Relaxed structures from a DFT study of interstitial H in amorphous Sn-Zn oxide (Sn:Zn = 1:2)

They can include metastable forms and reference structures, such as a clean host or a free molecule. Learned potentials proposed many of the starting structures, and made any amorphous part.

A periodic cell (HO88Sn22Zn44, charge +1), relaxed in r2SCAN:
155
Lattice="12.6214 0 0 0 12.6214 0 0 0 12.6214" pbc="T T T"
Sn 7.494 2.373 0.173
Zn 8.22 5.741 0.181
Zn 11.934 2.088 0.29
O 3.749 3.432 0.394
Zn 1.807 3.525 0.616
O 1.206 5.373 0.554
O 11.694 6.888 0.591
Sn 4.882 8.802 0.643
Zn 10.859 8.618 0.708
Zn 5.07 0.643 0.763
O 3.24 9.856 0.868
O 9.126 11.103 0.875
Zn 7.212 11.54 0.924
Zn 10.019 0.164 0.994
O 11.097 3.682 0.962
O 8.201 4.077 1.035
O 7.599 7.244 1.122
O 4.489 6.901 1.21
Zn 1.492 9.037 1.212
Zn 0.326 11.63 1.396
Zn 2.642 6.307 1.541
O 8.852 1.609 1.571
Zn 12.087 5.255 1.596
O 11.755 0.573 1.686
O 6.024 2.225 1.732
O 12.325 9.714 1.736
Sn 4.612 3.601 2.201
O 1.003 2.777 2.257
Sn 9.643 3.407 2.333
O 4.714 12.216 2.318
O 9.939 8.638 2.487
O 5.73 8.943 2.468
O 1.834 7.71 2.596
O 3.104 4.858 2.704
Zn 8.808 7.102 2.728
O 5.971 4.936 2.75
Zn 9.141 10.653 2.769
O 1.408 12.478 2.809
Sn 5.692 6.938 2.877
O 9.94 5.417 3.104
Zn 3.297 0.489 3.236
Zn 7.192 1.445 3.161
O 7.693 11.939 3.193
Zn 5.046 10.595 3.263
Sn 12.589 1.303 3.397
O 0.167 5.214 3.478
O 3.691 2.44 3.593
Sn 11.617 9.163 3.61
O 10.905 2.463 3.714
Sn 1.783 3.859 3.804
O 8.274 3.086 3.857
O 7.355 6.818 4.028
O 10.604 10.802 3.963
O 3.296 10.105 4.147
O 4.294 7.068 4.32
Sn 2.564 8.29 4.349
Zn 7.123 4.579 4.382
Zn 1.504 11.219 4.353
O 0.733 9.429 4.539
Sn 11.262 5.711 4.585
O 1.021 2.314 4.811
O 6.296 1.174 4.946
O 11.059 7.673 4.964
O 12.517 0.043 5.12
Zn 9.56 2.186 5.101
O 5.807 10.737 5.066
O 2.872 12.552 5.143
Sn 7.251 12.058 5.205
Zn 4.677 2.25 5.397
O 5.474 4.127 5.478
O 2.221 4.782 5.486
O 9.167 0.279 5.625
Zn 3.939 5.606 5.578
Zn 10.834 11.742 5.622
Zn 4.029 11.093 5.807
Zn 7.425 7.314 5.894
Sn 1.495 0.953 6.303
O 11.018 4.98 6.335
O 7.792 5.319 6.274
O 2.686 7.902 6.268
O 8.735 8.745 6.316
O 3.147 2.204 6.728
O 11.215 10.299 6.886
O 9.516 2.723 6.955
Zn 1.686 3.743 7.032
Sn 10.585 8.388 7.08
O 7.518 11.509 7.171
O 6.29 8.138 7.281
Sn 6.171 4.492 7.376
Zn 4.355 8.414 7.356
Zn 8.879 0.815 7.514
O 0.51 2.253 7.494
Sn 9.375 4.693 7.536
O 4.466 5.556 7.515
O 3.994 10.33 7.529
O 1.465 11.936 7.452
O 12.314 7.578 7.609
Zn 1.494 8.285 7.745
Sn 7.599 9.566 7.853
Zn 11.349 2.407 8.019
O 5.832 2.687 8.073
Zn 12.537 10.911 8.116
O 9.722 6.625 8.188
O 1.443 5.111 8.347
Zn 4.094 1.96 8.395
Zn 12.223 5.811 8.545
O 10.515 0.76 8.726
O 7.739 4.44 8.758
O 3.218 7.724 8.829
Zn 6.271 12.254 8.784
O 4.4 0.126 8.937
O 9.433 9.057 8.866
Sn 2.881 11.341 8.86
O 10.857 4.134 8.953
O 1.401 9.82 9.014
Sn 3.144 5.745 9.141
O 7.771 0.91 9.176
O 6.688 10.431 9.378
Zn 7.055 2.732 9.637
O 1.658 0.131 9.976
O 3.4 2.957 9.994
O 11.772 10.936 9.968
O 4.835 5.387 10.177
O 11.692 6.758 10.244
Sn 9.596 7.233 10.166
Zn 10.089 10.182 10.306
Sn 9.454 0.711 10.389
Zn 5.979 6.796 10.506
Zn 9.908 3.993 10.622
O 7.607 7.648 10.59
O 3.557 10.44 10.589
Zn 2.917 8.367 10.671
Zn 5.463 9.965 10.664
O 2.165 6.299 10.817
Zn 0.546 9.902 10.829
Zn 12.541 12.494 10.916
Sn 2.502 1.56 11.021
O 8.869 11.515 10.974
O 8.94 2.458 11.215
Zn 4.611 3.879 11.347
O 9.327 5.616 11.299
O 4.811 8.185 11.333
O 6.379 3.195 11.382
O 10.986 0.704 11.75
Sn 0.419 6.621 11.731
O 9.823 8.719 11.667
O 0.943 2.38 11.902
O 1.222 8.482 11.916
H 8.985 11.354 11.964
O 0.907 11.337 12.235
O 3.501 0.507 12.329
Zn 7.889 8.662 12.316
Zn 2.883 11.308 12.257
O 6.825 0.474 12.496
O 6.412 9.996 12.557

A periodic cell (HO88Sn22Zn44, charge +1), relaxed in HSE06:
155
Lattice="12.6214 0 0 0 12.6214 0 0 0 12.6214" pbc="T T T"
Sn 7.489 2.42 0.195
Zn 8.245 5.71 0.168
Zn 11.964 2.103 0.334
Zn 7.344 11.501 0.293
O 3.766 3.404 0.41
O 1.203 5.376 0.525
Zn 1.826 3.531 0.631
O 11.695 6.881 0.578
Sn 4.88 8.77 0.62
Zn 10.842 8.6 0.706
Zn 5.102 0.605 0.825
O 3.25 9.816 0.836
O 9.147 11.149 0.894
Zn 10.024 0.22 1.034
O 11.086 3.681 0.997
O 8.202 4.09 1.085
O 7.608 7.216 1.099
O 4.498 6.885 1.208
Zn 1.478 9.03 1.204
Zn 0.319 11.633 1.405
Zn 2.642 6.297 1.544
O 8.84 1.638 1.551
Zn 12.094 5.253 1.592
O 11.764 0.579 1.709
O 6.04 2.223 1.748
O 12.315 9.717 1.735
Sn 4.608 3.58 2.212
O 0.982 2.782 2.268
Sn 9.64 3.405 2.361
O 5.723 8.928 2.431
O 4.697 12.223 2.369
O 9.939 8.635 2.48
O 1.849 7.709 2.586
O 3.077 4.819 2.675
Zn 8.789 7.112 2.722
O 5.929 4.932 2.778
Zn 9.076 10.751 2.789
O 1.389 12.482 2.825
Sn 5.668 6.933 2.88
O 9.93 5.417 3.12
Zn 7.183 1.404 3.194
Zn 3.276 0.488 3.263
Zn 5.084 10.592 3.267
Sn 12.587 1.301 3.416
O 7.768 12.053 3.373
O 0.155 5.219 3.491
O 3.693 2.442 3.601
Sn 11.585 9.188 3.593
O 10.894 2.434 3.718
Sn 1.766 3.859 3.802
O 8.275 3.075 3.868
O 7.326 6.831 4.013
O 10.577 10.81 3.962
O 3.299 10.098 4.14
O 4.269 7.066 4.302
Sn 2.554 8.302 4.329
Zn 7.109 4.561 4.388
Zn 1.499 11.214 4.354
O 0.716 9.426 4.494
Sn 11.252 5.744 4.572
O 1.04 2.303 4.803
O 6.29 1.199 5.029
O 11.061 7.695 4.95
O 12.504 0.058 5.131
Zn 9.551 2.168 5.114
O 5.816 10.764 5.077
O 2.844 12.538 5.163
Sn 7.239 12.096 5.295
Zn 4.662 2.255 5.415
O 5.472 4.125 5.503
O 2.233 4.762 5.472
Zn 3.942 5.602 5.576
Zn 10.815 11.743 5.626
O 9.172 0.296 5.737
Zn 4.033 11.088 5.797
Zn 7.418 7.316 5.885
O 2.663 7.91 6.236
Sn 1.485 0.95 6.306
O 10.982 5.016 6.306
O 7.772 5.328 6.28
O 8.735 8.736 6.325
O 3.142 2.179 6.753
O 11.208 10.292 6.893
O 9.524 2.767 6.961
Zn 1.709 3.726 7.027
Sn 10.581 8.392 7.067
O 7.49 11.478 7.212
O 6.282 8.156 7.271
Zn 4.338 8.417 7.33
Sn 6.167 4.49 7.383
O 0.504 2.256 7.466
Sn 9.368 4.721 7.523
O 4.485 5.575 7.516
O 3.959 10.324 7.522
O 1.452 11.964 7.481
Zn 8.9 0.9 7.573
O 12.297 7.582 7.596
Zn 1.479 8.302 7.719
Sn 7.598 9.548 7.852
Zn 11.36 2.455 8.017
O 5.824 2.714 8.125
Zn 12.524 10.925 8.126
O 9.718 6.636 8.181
O 1.46 5.096 8.34
Zn 4.104 1.924 8.416
Zn 12.235 5.82 8.541
O 7.742 4.45 8.741
O 10.535 0.826 8.774
O 3.204 7.727 8.805
Zn 6.292 12.227 8.815
O 4.412 0.083 8.936
O 10.857 4.171 8.936
O 9.421 9.046 8.85
Sn 2.868 11.336 8.853
O 1.383 9.826 9.002
Sn 3.135 5.766 9.12
O 7.79 0.911 9.225
O 6.729 10.395 9.411
Zn 7.062 2.757 9.67
O 1.68 0.114 10.006
O 3.418 2.878 10.038
O 11.758 10.955 9.98
Sn 9.605 7.219 10.148
O 4.781 5.365 10.17
O 11.691 6.762 10.24
Zn 10.081 10.168 10.262
Sn 9.482 0.757 10.418
Zn 5.963 6.747 10.489
O 7.609 7.575 10.541
Zn 9.921 4.005 10.604
Zn 5.407 9.862 10.569
O 3.531 10.404 10.562
Zn 2.882 8.341 10.66
O 2.121 6.321 10.773
Zn 0.552 9.924 10.823
Zn 12.543 12.502 10.932
O 8.943 11.547 11.043
Sn 2.525 1.512 11.074
O 8.944 2.484 11.229
Zn 4.609 3.847 11.343
O 9.365 5.624 11.298
O 4.78 8.126 11.325
O 6.432 3.317 11.416
O 9.814 8.707 11.636
Sn 0.406 6.628 11.724
O 10.997 0.733 11.771
O 0.978 2.345 11.938
O 1.192 8.481 11.91
H 9.264 11.37 11.979
O 0.911 11.338 12.246
Zn 2.888 11.279 12.243
O 3.543 0.46 12.344
Zn 7.878 8.555 12.267
O 6.776 0.57 12.386
O 6.407 9.9 12.441

A periodic cell (HO88Sn22Zn44, charge -1), relaxed in r2SCAN:
155
Lattice="12.6214 0 0 0 12.6214 0 0 0 12.6214" pbc="T T T"
Zn 8.252 5.687 0.103
Sn 7.577 2.416 0.153
Zn 11.992 2.086 0.329
O 3.776 3.383 0.384
O 11.634 6.813 0.536
Zn 1.824 3.553 0.607
O 1.237 5.383 0.616
Sn 4.897 8.794 0.615
Zn 10.858 8.578 0.686
Zn 10.072 0.098 0.83
Zn 5.265 0.453 0.844
O 3.208 9.756 0.852
O 9.197 11.037 0.943
O 11.125 3.666 1.008
O 8.233 4.098 1.1
O 7.568 7.15 1.123
Zn 1.423 8.929 1.145
O 4.511 6.887 1.202
Zn 0.332 11.595 1.399
O 8.949 1.594 1.462
Zn 2.671 6.303 1.542
Zn 12.099 5.268 1.62
O 11.762 0.537 1.695
O 6.083 2.196 1.733
O 12.315 9.705 1.733
Sn 4.639 3.552 2.191
O 0.999 2.764 2.259
Sn 9.662 3.352 2.356
O 5.751 8.945 2.434
O 4.726 12.209 2.419
O 10.044 8.44 2.464
O 1.823 7.683 2.6
O 3.131 4.823 2.691
Zn 8.817 7.026 2.711
O 5.971 4.911 2.774
Sn 5.722 6.925 2.846
Zn 9.063 11.007 2.802
O 1.417 12.461 2.813
Zn 7.118 1.441 3.246
O 9.924 5.351 3.161
Zn 3.288 0.478 3.266
Zn 5.13 10.58 3.305
Sn 12.593 1.279 3.396
O 7.712 12.173 3.439
O 0.161 5.213 3.508
O 3.707 2.422 3.603
Sn 11.557 9.158 3.589
O 10.906 2.416 3.748
Sn 1.785 3.85 3.788
O 8.264 3.038 3.866
O 7.356 6.837 4.025
O 10.497 10.758 4.004
O 3.313 10.106 4.151
O 4.301 7.087 4.279
Sn 2.556 8.302 4.328
Zn 7.136 4.566 4.396
Zn 1.492 11.204 4.356
O 0.7 9.426 4.508
Sn 11.251 5.74 4.605
O 1.05 2.286 4.8
O 11.011 7.694 4.996
O 12.508 0.022 5.117
O 6.248 1.241 5.109
Zn 9.556 2.196 5.144
O 5.826 10.761 5.134
O 2.842 12.533 5.178
Zn 4.629 2.286 5.448
Sn 7.221 12.14 5.372
O 5.454 4.151 5.486
O 2.245 4.758 5.468
Zn 3.939 5.633 5.533
Zn 10.808 11.75 5.635
O 9.193 0.319 5.75
Zn 4.021 11.081 5.82
Zn 7.433 7.353 5.895
O 7.78 5.349 6.246
O 2.678 7.903 6.248
Sn 1.47 0.946 6.323
O 11.006 4.992 6.343
O 8.708 8.81 6.332
O 3.129 2.194 6.78
O 11.21 10.322 6.898
O 9.472 2.806 6.979
Zn 1.68 3.743 7.019
Sn 10.569 8.419 7.076
O 6.283 8.16 7.305
O 7.516 11.549 7.287
Sn 6.139 4.555 7.374
Zn 4.338 8.391 7.369
O 0.479 2.281 7.46
O 4.448 5.651 7.476
O 12.318 7.581 7.507
O 3.932 10.305 7.535
O 1.423 11.968 7.514
Zn 8.897 0.924 7.584
Sn 9.353 4.762 7.571
Zn 1.475 8.31 7.728
Sn 7.598 9.586 7.904
Zn 11.345 2.529 8.043
O 9.67 6.714 8.133
O 5.797 2.795 8.164
Zn 12.487 10.927 8.175
O 1.419 5.133 8.3
Zn 4.12 1.924 8.43
Zn 12.184 5.863 8.504
O 10.566 0.86 8.733
O 7.677 4.601 8.747
O 3.168 7.734 8.847
O 10.872 4.254 8.93
O 9.421 9.126 8.904
Sn 2.855 11.318 8.891
Zn 6.34 12.317 8.924
O 4.418 0.089 8.984
O 1.343 9.817 9.007
Sn 3.115 5.752 9.111
O 7.768 1.079 9.194
O 6.654 10.434 9.423
Zn 7.135 2.912 9.679
O 11.734 10.905 10.026
O 1.72 0.097 10.053
O 3.443 2.866 10.063
O 4.813 5.349 10.117
O 11.664 7.017 10.132
Sn 9.589 7.294 10.139
Sn 9.504 0.847 10.396
Zn 9.978 10.293 10.434
Zn 5.983 6.729 10.472
O 7.575 7.636 10.553
Zn 5.37 9.807 10.561
O 3.504 10.353 10.586
Zn 2.827 8.246 10.742
O 2.127 6.196 10.802
Zn 0.451 9.759 10.824
Zn 10.47 4.127 10.925
O 8.819 11.702 10.867
Zn 12.587 12.436 10.944
Sn 2.629 1.463 11.142
O 9.081 2.631 11.199
O 9.338 5.634 11.216
Zn 4.641 3.86 11.334
H 12.11 4.619 11.294
O 4.753 8.08 11.331
O 6.486 3.408 11.443
Sn 0.289 6.381 11.642
O 11.072 0.747 11.736
O 9.758 8.735 11.69
O 1.13 8.325 11.889
O 1.053 2.254 12.004
O 0.907 11.231 12.246
O 6.826 0.576 12.326
Zn 7.868 8.557 12.342
Zn 2.872 11.227 12.262
O 3.633 0.367 12.404
O 6.413 9.924 12.401
Zn 7.666 11.476 12.445

A periodic cell (HO88Sn22Zn44, charge -1), relaxed in HSE06:
155
Lattice="12.6214 0 0 0 12.6214 0 0 0 12.6214" pbc="T T T"
Zn 8.264 5.671 0.104
Sn 7.577 2.415 0.163
Zn 11.996 2.087 0.338
O 3.792 3.39 0.406
O 11.656 6.807 0.531
Zn 1.842 3.554 0.617
O 1.251 5.384 0.601
Sn 4.904 8.786 0.618
Zn 10.86 8.555 0.688
Zn 10.071 0.117 0.83
Zn 5.249 0.477 0.843
O 3.222 9.744 0.831
O 11.122 3.662 1.026
O 9.196 11.058 0.961
O 8.236 4.088 1.104
O 7.584 7.148 1.104
Zn 1.426 8.929 1.141
O 4.52 6.891 1.211
Zn 0.321 11.597 1.404
O 8.949 1.608 1.463
Zn 12.116 5.255 1.61
Zn 2.675 6.297 1.56
O 11.763 0.542 1.704
O 6.084 2.212 1.743
O 12.32 9.703 1.744
Sn 4.638 3.553 2.204
O 0.993 2.772 2.269
Sn 9.662 3.35 2.359
O 5.742 8.935 2.432
O 4.719 12.214 2.414
O 10.071 8.413 2.472
O 1.841 7.692 2.603
O 3.117 4.804 2.694
Zn 8.8 7.032 2.704
O 5.947 4.92 2.788
Zn 9.057 11.015 2.816
O 1.405 12.469 2.817
Sn 5.699 6.928 2.862
O 9.914 5.347 3.165
Zn 3.28 0.479 3.267
Zn 7.114 1.446 3.256
Zn 5.124 10.585 3.299
Sn 12.593 1.282 3.397
O 0.15 5.214 3.518
O 7.724 12.186 3.467
O 3.718 2.421 3.601
Sn 11.559 9.157 3.587
O 10.904 2.406 3.74
Sn 1.768 3.854 3.791
O 8.27 3.042 3.864
O 7.336 6.851 4.017
O 10.494 10.738 4.01
O 3.308 10.102 4.15
O 4.282 7.085 4.279
Sn 2.552 8.312 4.325
Zn 7.133 4.566 4.396
Zn 1.486 11.209 4.353
O 0.7 9.425 4.49
Sn 11.237 5.755 4.588
O 1.062 2.277 4.787
O 11.039 7.697 4.993
O 12.5 0.036 5.114
O 6.254 1.242 5.129
Zn 9.557 2.19 5.139
O 5.821 10.79 5.121
O 2.826 12.531 5.179
Zn 4.625 2.291 5.447
Sn 7.218 12.149 5.382
O 5.459 4.151 5.497
O 2.248 4.742 5.463
Zn 3.932 5.633 5.549
Zn 10.805 11.739 5.633
O 9.186 0.319 5.77
Zn 4.022 11.089 5.812
Zn 7.434 7.354 5.893
O 2.67 7.9 6.232
Sn 1.467 0.947 6.316
O 10.969 5.013 6.313
O 7.77 5.353 6.252
O 8.723 8.793 6.346
O 3.125 2.176 6.785
O 11.211 10.31 6.905
O 9.481 2.824 6.97
Zn 1.691 3.733 7.022
Sn 10.572 8.417 7.083
O 6.286 8.182 7.291
O 7.507 11.516 7.269
O 0.472 2.278 7.432
Sn 6.144 4.545 7.37
Zn 4.336 8.406 7.364
O 4.467 5.642 7.49
O 12.31 7.587 7.52
O 3.899 10.306 7.52
O 1.422 11.991 7.523
Zn 8.91 0.959 7.591
Sn 9.354 4.772 7.56
Zn 1.476 8.315 7.717
Sn 7.607 9.576 7.901
Zn 11.349 2.538 8.039
O 9.674 6.713 8.14
O 5.789 2.805 8.172
Zn 12.488 10.934 8.177
O 1.443 5.126 8.302
Zn 4.122 1.912 8.437
Zn 12.196 5.867 8.517
O 7.684 4.582 8.723
O 10.561 0.887 8.756
O 3.175 7.731 8.837
O 10.871 4.264 8.911
O 9.415 9.118 8.899
Sn 2.853 11.321 8.881
Zn 6.346 12.297 8.907
O 4.419 0.068 8.954
O 1.35 9.826 8.998
Sn 3.12 5.763 9.11
O 7.772 1.068 9.192
O 6.657 10.415 9.41
Zn 7.136 2.906 9.68
O 11.733 10.902 10.026
O 1.72 0.089 10.057
O 3.448 2.829 10.084
O 4.786 5.353 10.138
O 11.658 7.006 10.143
Sn 9.591 7.291 10.137
Sn 9.498 0.85 10.403
Zn 9.974 10.291 10.428
Zn 5.968 6.734 10.478
O 7.581 7.615 10.54
Zn 5.373 9.821 10.572
O 3.506 10.36 10.566
Zn 2.833 8.243 10.737
O 2.107 6.213 10.775
Zn 0.468 9.771 10.818
Zn 10.461 4.138 10.897
O 8.832 11.712 10.879
Zn 12.575 12.429 10.949
Sn 2.61 1.448 11.146
O 9.074 2.619 11.204
O 9.341 5.641 11.21
Zn 4.644 3.839 11.336
H 12.131 4.623 11.293
O 4.755 8.087 11.34
O 6.49 3.39 11.449
Sn 0.294 6.386 11.641
O 11.067 0.757 11.735
O 9.763 8.727 11.68
O 1.13 8.327 11.884
O 1.063 2.252 12.017
Zn 2.873 11.219 12.248
Zn 7.866 8.54 12.321
O 0.909 11.237 12.251
O 3.631 0.365 12.385
O 6.836 0.581 12.356
O 6.413 9.913 12.406
Zn 7.67 11.476 12.454

A periodic cell (HO88Sn22Zn44, charge -1), relaxed in r2SCAN:
155
Lattice="12.6214 0 0 0 12.6214 0 0 0 12.6214" pbc="T T T"
Zn 8.226 5.671 0.104
Sn 7.532 2.407 0.165
O 3.726 3.383 0.397
O 1.216 5.313 0.545
O 11.669 6.808 0.523
Sn 4.917 8.766 0.624
Zn 1.766 3.438 0.659
Zn 10.866 8.578 0.702
Zn 10.107 0.181 0.815
Zn 5.284 0.419 0.871
O 3.251 9.773 0.876
O 9.257 11.058 0.942
O 11.141 3.664 1.118
O 8.216 4.088 1.096
O 7.569 7.157 1.09
O 4.484 6.866 1.208
Zn 1.47 8.991 1.208
O 8.926 1.608 1.45
Zn 2.639 6.257 1.534
Zn 0.278 11.583 1.452
Zn 12.104 5.263 1.623
O 6.05 2.191 1.742
O 12.315 9.659 1.751
O 11.566 0.214 2.024
Sn 4.6 3.54 2.2
O 0.988 2.762 2.31
Sn 9.638 3.338 2.374
O 10.101 8.318 2.467
O 5.732 8.912 2.454
O 4.73 12.208 2.451
O 1.836 7.666 2.591
O 3.095 4.813 2.715
Zn 8.767 7.013 2.704
O 5.936 4.898 2.782
Zn 9.153 11.14 2.798
O 1.435 12.489 2.808
Sn 5.661 6.904 2.878
O 9.86 5.337 3.184
Zn 3.273 0.479 3.271
Zn 7.067 1.441 3.27
Zn 5.1 10.557 3.302
Sn 12.554 1.277 3.379
O 7.71 12.196 3.426
O 0.159 5.244 3.508
O 3.694 2.417 3.628
Sn 11.539 9.125 3.608
O 10.89 2.449 3.779
Sn 1.753 3.84 3.83
O 8.223 3.018 3.87
O 7.316 6.831 4.025
O 10.401 10.636 4.107
O 3.291 10.094 4.151
O 4.262 7.069 4.316
Sn 2.525 8.294 4.342
Zn 1.469 11.216 4.343
Zn 7.115 4.553 4.395
O 0.689 9.421 4.503
Sn 11.219 5.729 4.583
O 1.001 2.275 4.824
O 11.033 7.676 5.041
O 6.23 1.206 5.14
Zn 9.531 2.156 5.129
O 5.815 10.731 5.123
O 12.511 12.61 5.127
O 2.836 12.526 5.191
Sn 7.219 12.101 5.357
Zn 4.616 2.255 5.465
O 5.438 4.131 5.498
O 2.212 4.753 5.506
Zn 3.92 5.597 5.55
O 9.188 0.284 5.743
Zn 10.822 11.721 5.65
Zn 4.013 11.078 5.815
Zn 7.413 7.361 5.887
O 7.756 5.352 6.236
Sn 1.444 0.926 6.323
O 10.995 4.985 6.324
O 2.651 7.925 6.267
O 8.711 8.783 6.36
O 3.107 2.183 6.788
O 11.223 10.313 6.947
O 9.432 2.787 6.954
Zn 1.673 3.71 7.055
Sn 10.579 8.41 7.091
O 6.276 8.155 7.308
O 7.504 11.513 7.275
Sn 6.131 4.541 7.38
Zn 4.336 8.409 7.355
O 0.463 2.252 7.488
Sn 9.331 4.755 7.521
O 4.446 5.644 7.483
O 3.933 10.32 7.543
O 1.414 11.962 7.535
Zn 8.857 0.906 7.562
O 12.312 7.582 7.606
Zn 1.464 8.33 7.752
Sn 7.606 9.563 7.924
Zn 11.304 2.494 7.989
O 9.678 6.697 8.142
O 5.778 2.791 8.182
Zn 12.474 10.961 8.229
O 1.432 5.098 8.343
Zn 4.097 1.934 8.437
Zn 12.189 5.803 8.488
O 10.525 0.843 8.72
O 7.678 4.576 8.737
O 10.836 4.235 8.843
O 3.178 7.747 8.838
O 9.45 9.105 8.926
Sn 2.854 11.329 8.9
Zn 6.309 12.293 8.891
O 4.403 0.102 8.998
Sn 3.124 5.769 9.111
O 1.346 9.826 9.053
O 7.729 1.039 9.167
O 6.649 10.427 9.42
Zn 7.113 2.888 9.696
O 1.73 0.087 10.078
O 3.416 2.891 10.066
O 4.808 5.365 10.133
Sn 9.59 7.255 10.138
O 11.747 10.985 10.088
O 11.678 6.781 10.203
Sn 9.45 0.793 10.371
Zn 10.017 10.271 10.448
Zn 5.993 6.739 10.467
O 7.583 7.652 10.531
Zn 5.394 9.839 10.605
O 3.518 10.371 10.606
Zn 10.287 4.061 10.748
Zn 2.867 8.333 10.702
O 2.154 6.256 10.809
Zn 0.501 9.882 10.879
O 8.813 11.65 10.872
Zn 12.614 12.521 11.048
Sn 2.663 1.455 11.144
O 8.954 2.573 11.144
H 11.858 3.857 11.188
O 9.274 5.593 11.187
O 4.773 8.089 11.334
Zn 4.603 3.885 11.357
O 6.433 3.393 11.457
O 11.036 0.825 11.74
Sn 0.392 6.539 11.695
O 9.8 8.693 11.682
O 1.183 8.421 11.917
O 1.055 2.082 12.081
O 6.829 0.55 12.342
Zn 11.785 2.574 12.296
Zn 7.887 8.558 12.324
Zn 2.897 11.248 12.305
O 0.93 11.276 12.311
O 3.684 0.37 12.394
O 6.431 9.92 12.427
Zn 7.702 11.471 12.497

A periodic cell (HO88Sn22Zn44, charge -1), relaxed in HSE06:
155
Lattice="12.6214 0 0 0 12.6214 0 0 0 12.6214" pbc="T T T"
Zn 8.242 5.655 0.106
Sn 7.532 2.405 0.176
O 3.744 3.393 0.422
O 1.226 5.321 0.53
O 11.689 6.806 0.524
Sn 4.924 8.761 0.629
Zn 1.786 3.445 0.672
Zn 10.868 8.56 0.708
Zn 10.107 0.191 0.825
Zn 5.261 0.447 0.869
O 3.264 9.762 0.857
O 9.248 11.075 0.956
O 11.133 3.663 1.122
O 8.217 4.078 1.1
O 7.593 7.156 1.071
O 4.495 6.873 1.221
Zn 1.475 8.991 1.209
O 8.926 1.62 1.454
Zn 0.274 11.589 1.454
Zn 12.116 5.25 1.615
Zn 2.645 6.253 1.552
O 6.051 2.207 1.753
O 12.321 9.662 1.762
O 11.58 0.24 2.014
Sn 4.601 3.543 2.218
O 0.981 2.773 2.32
Sn 9.639 3.337 2.375
O 4.723 12.212 2.444
O 10.121 8.307 2.481
O 5.728 8.905 2.453
O 1.854 7.674 2.598
O 3.081 4.796 2.72
Zn 8.756 7.024 2.697
O 5.913 4.909 2.797
Zn 9.137 11.133 2.81
O 1.426 12.496 2.814
Sn 5.642 6.909 2.896
O 9.858 5.338 3.181
Zn 3.269 0.479 3.275
Zn 7.069 1.444 3.278
Zn 5.102 10.564 3.299
Sn 12.556 1.281 3.379
O 0.147 5.245 3.518
O 7.717 12.203 3.454
O 3.705 2.417 3.627
Sn 11.544 9.131 3.607
O 10.889 2.44 3.768
Sn 1.736 3.847 3.833
O 8.232 3.026 3.867
O 7.301 6.843 4.016
O 10.41 10.634 4.099
O 3.29 10.091 4.15
O 4.248 7.069 4.317
Sn 2.524 8.306 4.34
Zn 1.464 11.223 4.346
Zn 7.113 4.554 4.396
O 0.692 9.422 4.487
Sn 11.206 5.75 4.566
O 1.013 2.268 4.813
O 11.06 7.684 5.038
O 12.505 0.003 5.127
Zn 9.535 2.155 5.125
O 5.813 10.761 5.115
O 6.237 1.21 5.157
O 2.821 12.526 5.194
Sn 7.216 12.114 5.368
Zn 4.612 2.262 5.464
O 5.442 4.133 5.509
O 2.215 4.738 5.502
Zn 3.913 5.601 5.568
Zn 10.817 11.714 5.648
O 9.18 0.287 5.762
Zn 4.015 11.086 5.808
Zn 7.417 7.36 5.885
O 7.748 5.356 6.244
Sn 1.441 0.928 6.316
O 10.952 5.007 6.289
O 2.643 7.918 6.25
O 8.726 8.765 6.37
O 3.104 2.166 6.795
O 9.441 2.805 6.946
O 11.224 10.299 6.947
Zn 1.686 3.7 7.059
Sn 10.582 8.405 7.097
O 6.28 8.175 7.293
O 7.5 11.483 7.258
Sn 6.136 4.532 7.377
Zn 4.335 8.421 7.352
O 0.457 2.25 7.463
Sn 9.332 4.765 7.513
O 4.464 5.635 7.5
O 3.9 10.318 7.527
O 1.414 11.983 7.543
Zn 8.868 0.945 7.569
O 12.303 7.585 7.62
Zn 1.465 8.329 7.74
Sn 7.615 9.554 7.915
Zn 11.31 2.505 7.994
O 5.77 2.801 8.189
O 9.683 6.696 8.153
Zn 12.478 10.96 8.224
O 1.457 5.091 8.347
Zn 4.101 1.919 8.445
Zn 12.203 5.806 8.512
O 10.517 0.87 8.743
O 7.684 4.558 8.714
O 10.835 4.248 8.825
O 3.187 7.741 8.828
O 9.44 9.097 8.919
Sn 2.852 11.33 8.889
Zn 6.317 12.272 8.877
O 4.404 0.078 8.97
O 1.355 9.83 9.041
Sn 3.131 5.778 9.113
O 7.73 1.03 9.166
O 6.649 10.404 9.403
Zn 7.11 2.882 9.698
O 1.726 0.077 10.079
O 3.423 2.85 10.088
Sn 9.592 7.251 10.138
O 11.744 10.97 10.081
O 4.781 5.366 10.155
O 11.68 6.768 10.224
Sn 9.44 0.793 10.377
Zn 10.007 10.268 10.439
Zn 5.978 6.741 10.477
O 7.589 7.629 10.521
Zn 5.399 9.847 10.614
O 3.519 10.372 10.586
Zn 10.271 4.061 10.727
Zn 2.876 8.332 10.696
O 2.134 6.277 10.784
Zn 0.519 9.89 10.869
O 8.818 11.656 10.876
Zn 12.593 12.503 11.039
Sn 2.637 1.439 11.147
O 8.947 2.557 11.154
H 11.849 3.826 11.163
O 9.279 5.598 11.181
O 4.776 8.094 11.346
Zn 4.605 3.86 11.361
O 6.438 3.378 11.465
O 11.026 0.82 11.735
Sn 0.4 6.554 11.699
O 9.808 8.683 11.67
O 1.184 8.425 11.916
O 1.065 2.104 12.086
Zn 11.784 2.562 12.306
Zn 7.886 8.542 12.303
Zn 2.896 11.238 12.29
O 0.929 11.281 12.31
O 3.676 0.367 12.374
O 6.834 0.556 12.37
O 6.431 9.908 12.431
Zn 7.7 11.472 12.501
